Computed values

Formula	Symmetry	Method	Result
Fr3Cu2Br7	I4/mmm	r²SCAN+rVV10	N(EF) including spin-orbit coupling 0.25 per eV per atom
Sc5CoGa4	#123	r2SCAN	mean atomic volume 18 Å3/atom
CaVAs2O7	#14	HSE06	theoretical bandgap energy 3.7 eV
Ba3BiSb2O9	#164	r2SCAN	abs(CQ) for Sb 52.0 MHz; highest-frequency Sb NQR line 15.6 MHz
SrSeF6	#225	HSE06	theoretical min. direct gap 5.94 eV; theoretical Eg (with SOC) 5.79 eV; theoretical Eg^dir (with SOC) 5.79 eV
Ni4PtZn5	#123	r2SCAN	plasma energy 6.04 eV; Fermi velocity vF (rms) 7.97 ×10⁵ m/s; λ × ρ0 11.4 ×10⁻¹⁶ Ω m²; min. plasma freq. 5.60 eV; Drude plasma energy (maximum over directions) 6.82 eV; ρ × λ (best axis) 8.80 ×10⁻¹⁶ Ω m²
Ta4ZnC3	#194	r2SCAN	mean atomic volume 13 Å3/atom
Ti2AgGa3	#44	r2SCAN	reflection dip wavelength λ_dip 420 nm; reflectivity at the bottom of the spectral dip 44 %
Cr2Fe3Ge2	#160	r2SCAN	average net Bader charge per Cr atom 0.63 e; average net Bader charge per Fe atom 0.05 e; average net Bader charge per Ge atom -0.71 e
CsBa2PuO6	#14	r2SCAN	magnitude of the spin contribution to the plutonium magnetic moment in the presence of SOC 1.08 μB; total spin mag. moment incl. SO coupling 0.97 μB per formula unit
TaNb14Ir	#65	r2SCAN	single-crystal elastic constant C44 59.7 GPa; single-crystal elastic constant C55 26.7 GPa; single-crystal elastic constant C66 10.1 GPa
TbZn3	#62	r2SCAN	average net Bader charge per Tb atom 1.48 e; average net Bader charge per Zn atom -0.49 e
FePt2O6	#162	r2SCAN	site-resolved magnetic moment (Pt) 0.14 μB
Ca3Ag2Ga9	#71	r2SCAN	single-crystal elastic constant C44 51.1 GPa; single-crystal elastic constant C55 36.4 GPa; single-crystal elastic constant C66 55.2 GPa
Fe6Pd12Zn	R-3	r2SCAN	3d orbital population per Fe atom (occupied states) 6.4; occupied Fe 3d band center relative to the Fermi level -3.59 eV; 4d orbital population per Pd atom (occupied states) 9.4; occupied Pd 4d band center relative to the Fermi level -3.17 eV; 3d orbital population per Zn atom (occupied states) 10; occupied Zn 3d band center relative to the Fermi level -7.18 eV
Sr5Bi3H	#140	r²SCAN+rVV10	electron effective mass in the ab plane 0.48 m_0; effective mass of electrons along the crystallographic c axis 0.73 m_0